Calculated properties

Compound, Symmetry, System, Theory, Remark, Result
the gas-phase reaction RuCp2 + SiF(OSiH3)3 → RuCpF + Si(OSiH3)3(cyclo[CHCHCHCHCH]), -, second reactant: a molecular model of a fluoride; surface modeled: silica, ωB97M-V//ωB97X-D3(BJ), -, quantum tunnelling correction factor at 100 °C from the Eckart model for the highest transition state 1; quantum tunnelling correction factor at 200 °C from the Eckart model for the highest transition state 1; quantum tunnelling correction factor at 300 °C from the Eckart model for the highest transition state 1; quantum tunnelling correction factor at 400 °C from the Eckart model for the highest transition state 1
HfF4(100) carrying one additional HfF4 formula unit, -, "reaction HfH* + 3 F* → HfHF3(g) at the added Hf atom (originally bonded to 6 F), 1.52 nm² slab cell", HSE06-D3(BJ)//r2SCAN+rVV10, not checked against measurements, desorption energy of the volatile etch product 1.77 eV
"amorphous mixed oxide of indium, gallium and zinc in the atomic proportions 10:1:1", -, "In atom (bonded to 6 O at 2.15 to 2.32 Å), undefected host, quenched structure no. 1", HSE06 on r2SCAN geometries, "such values missed their lab check, which had only other elements; a learned potential made the glass; the sign means little, as η is near 1", ¹¹⁵In nuclear quadrupole coupling constant (C_Q) 147 MHz
"a-InGaZnO4 (low density, 5.53 g/cc)", -, "Ga atom (bonded to 4 O; 3.63 Å from the defect) at interstitial H (charge -1; as H on metal; nearest metals Ga at 1.5 Å, Ga at 2.5 Å, Zn at 2.8 Å, Ga at 3.3 Å and Ga at 3.4 Å)", r²SCAN, "not checked against measurements; a learned potential made the glass; usually not the lowest form at this charge; includes a lasting rearrangement of the glass; without the cell's charged background, about 0.2 eV higher per unit of positive charge; with the core hole its sign may differ", "Ga 1s XPS binding energy shift (initial-state approximation) referenced to the mean of all Ga sites in the defect-free film 0.18 eV; Ga 1s binding energy shift in the initial-state approximation, relative to the same atom without the defect -0.03 eV"
Hf-doped wurtzite AlN with Hf on 6.25% of cation sites and charge-compensating vacancies on 2.08% of cation sites, -, "(0001) film, +3% biaxial strain, one Al44Hf3N48 SQS", DFT-LDA, not checked against measurements, "ε_11^S (static, ⊥ c) 9.06; static dielectric constant parallel to c at constant strain, ε_∥^S 11.80"
pseudomorphic Ti/Au(110), -, -, r2SCAN+rVV10, this method missed its lab check on wetting, "layer 1 addition energy per atom, relative to the equilibrium bulk metal (negative: wets) -0.18 eV; energy per atom to add ML 2, referenced to strain-free bulk metal 0.34 eV; energy per atom to add ML 3, referenced to strain-free bulk metal -0.35 eV; surface energy change Δγ at 1 ML, with the film metal referenced to its bulk -0.24 J m-2; per-atom atomization energy of the first adsorbed monolayer, to free atoms and the bare substrate 5.05 eV; subsurface burial energy of the first monolayer, per atom (negative if burial is favored) -0.68 eV"
4H-silicon carbide, -, "F_i–F_i pair, 4H polytype, charge 0, C1 symmetry, local vibrational mode: the 2nd highest of 2, in a phonon gap", HSE06 at r2SCAN's lattice, "its lab check passed, but had no case like this", wave number within the harmonic approximation 676 cm^-1
gaseous AlH3(py), -, name: trihydrido(pyridine)aluminium, ωB97M-V//ωB97X-D3(BJ), -, C(2p) character of the attached electron's orbital at the anion's equilibrium geometry 72 %; N(2p) character of the attached electron's orbital at the anion's equilibrium geometry 24 %; excess-electron orbital RMS radius (optimised anion) 2.0 Å
Zr-doped rutile TiO2 (1 Zr replacing Ti in 8 formula units), -, "single-domain pseudomorphic (101) film on SnO2, P1 symmetry, referred to the ideal rutile axes, at constant strain and 0 K", r2SCAN+rVV10 with PBEsol's Born charges and ε∞, "this method missed its lab check; for one orientation of the dopants; the cell is polar, so this may be a frozen ferroelectric's response; undoped rutile TiO2 comes out much too soft", minimum principal static relative permittivity 70.7; intermediate principal static dielectric constant 175; highest principal value of the static permittivity tensor 198
reaction Ir(C2H4)2(acac)* → Ir(C2H4)(acac)* + C2H4* on Ir(211), -, acac: acetylacetonate, rev-vdW-DF2, this method missed its lab check; it probably has a faster way to split; DFT didn't follow the whole path, reaction barrier measured from the adsorbed reactant 0.22 eV; TS energy vs. gas-phase reactant -2.98 eV
adsorbed CH3C(NH)NH2 on Al/Co-terminated CoAl(110), -, -, detailed balance with unit sticking on optB88-vdW//rev-vdW-DF2, the same calculation in rev-vdW-DF2 missed its lab check on binding energies, log₁₀ of the desorption rate coefficient in s⁻¹ at 200 °C 1.7; log₁₀ of the desorption rate coefficient in s⁻¹ at 300 °C 4.8; log₁₀ of the desorption rate coefficient in s⁻¹ at 400 °C 6.9
Si–Si bond rupture on H₂O attack in aqueous medium (silicon represented by the cluster SiH2(OH)–SiH(SiH3)2), -, "neat H₂O, direct path not via an adduct, 3 added explicit H₂O", ωB97M-V/SMD//B3LYP-D4, this method missed its lab check; the change with temperature is unreliable, maximum Gibbs energy rise from the reactants or any minimum to a later transition state at 80 °C 90.4 kJ mol⁻¹; decadic logarithm of the Eyring–Polanyi rate per bond in s⁻¹ at 80 °C in neat water -0.5; maximum Gibbs energy rise from the reactants or any minimum to a later transition state at 160 °C 104.2 kJ mol⁻¹; decadic logarithm of the Eyring–Polanyi rate per bond in s⁻¹ at 160 °C in neat water 0.4
"Mg and Zr co-doped wurtzite AlN (16.7% and 16.7% of cation sites, respectively)", -, "(0001) film, 0% biaxial strain, one Al32Mg8Zr8N48 SQS", GGA-PBEsol, not checked against measurements, longitudinal sound velocity v_33^D 8.38 km s⁻¹
a free-standing (100) film of 5 cation layers cut from θ (C2/m) Al2O3, -, "indexed on a 11.8 × 2.9 × 5.6 Å cell, bare", r2SCAN+rVV10, not checked against measurements; the k-mesh can miss a band edge, ionisation energy I measured to the upper of the slab's two vacuum levels 8.52 eV; ionisation energy I measured to the lower of the slab's two vacuum levels 5.90 eV; higher-vacuum-level-side electron affinity 4.52 eV; electron affinity relative to the lower of the film's two vacuum levels 1.90 eV; calculated VBM–CBM gap (counting any surface states) 4.0 eV
Si, Fd-3m, "in tension along [111], other stresses relaxed", r²SCAN, this method missed its lab check, tensile σ_ideal (first true-stress peak) 21.4 GPa; ideal strength to Young's modulus ratio 0.111
polar orthorhombic (Pca21) ZrO2 with Ge on 6.25% of the cation sites, -, "film orientation (111), biaxial strain 0%, one Zr30Ge2O64 SQS, switching path: uniform, via Pbcm, oxygen through the cation planes", HSE06 on r2SCAN+rVV10 geometries, not checked against measurements, switching barrier E_b 190.6 meV per formula unit
nickel monosilicide, "Pnma, no. 62", "He_i defect, most favorable position, He surrounded by 4 Si and 6 Ni atoms", r²SCAN, "rough, from a coarse k-mesh", relaxation volume 6.9 Å^3
"hydroxylated monoclinic-phase HfO2 (-111), OH site density 2.3 per nm² terminal plus 2.3 per nm² bridging", -, "reaction O-HfBr3* + H2O → O-HfBr2(OH)* + HBr (co-reactant's ligand exchange; following O-H* + HfBr4 → O-HfBr3* + HBr; the grafted Hf is bonded to two O and one OH of the surface), in-plane supercell area 1.31 nm²", r2SCAN+rVV10, other bonds change too, "d(Hf-O) of the new bond, product 1.91 Å"
Ru(0001) surface with a 1/4 ML p(2×2) oxygen adlayer in hcp hollow sites, -, "C atom (in C2H6NSi; bonded to 3 H and N; one of 2 alike) of reacted SiH3(NMe2) (split into C2H7NSi (on Ru) and 2 × H (on Ru)), adsorbed at a surface density of 0.99 × 10¹⁴ per cm²", r2SCAN on r2SCAN+rVV10 geometries, other products may be lower; the hole is probably overscreened in this small cell, q_Bader(C) with the core hole (hole charge included) -0.75 e; Bader electrons gained by the adsorbate upon core-hole creation (overestimates the charge transfer) 0.50
NiRhP, "P4/nmm, no. 129", r2SCAN-optimized geometry, GGA-PBEsol, -, mean Fermi velocity v_F 6.31 ×10⁵ m/s
HfZrO4, P-1, "C on Zr's site, an ordered alloy", HSE, a charge may not be stable; the host's gap may be too narrow, (-1/0) acceptor level above the valence band 4.69 eV; (-1/0) acceptor level below the conduction band 0.76 eV; (-2/-1) double acceptor level above the valence band 4.70 eV; (-2/-1) double acceptor level below the conduction band 0.75 eV
the reaction CH3C(O)2CC(C)O* → CH3C(O)O* + CC(C)O* on Mo(110), -, -, harmonic transition-state theory on rev-vdW-DF2, this method missed its lab check on barriers, log10 of the forward rate constant in s⁻¹ at 200 °C 7.2; log10 of the forward rate constant in s⁻¹ at 300 °C 8.3; log10 of the forward rate constant in s⁻¹ at 400 °C 9.1; log10 of the backward rate constant in site⁻¹ s⁻¹ at 300 °C and unit coverages 6.9
low-k organosilicate glass (SiCOH) with a 1:1 CH3:Si ratio (Si22C22O33H66 supercell), -, "one CH4 molecule, diffusion bottleneck in a single cell, its center 1.88 Å from the closest atom of the guest-free glass, closest contact d(H···H) = 2.06 Å", r2SCAN on r2SCAN+rVV10 geometries, "not checked against measurements; the glass is a bond-switching model; what the saddle joins is unconfirmed; the top is approximate, as no saddle converged", "E_a for permeation (highest transition state on the easiest route through the glass vs. the free gas) 0.52 eV; diffusion barrier (highest point on the lowest-barrier path through the glass, relative to the lowest-energy site) 0.56 eV"
cobalt, "P6_3/mmc, no. 194", "cleavage fracture on a (0001) plane decorated with Sc_Co substitutional defects, 4.78 Sc atoms/nm² (1 per 4 primitive surface cells), charge-neutral supercell, cleaved between atomic layers 1.98 Å apart", GGA-PBEsol, not checked against measurements, "change in work of separation per Sc solute atom vs. the undoped crystal, without surface relaxation -0.51 eV; maximum traction under rigid separation 32.1 GPa; relative change in maximum cleavage stress compared with the pristine crystal -11.6 %"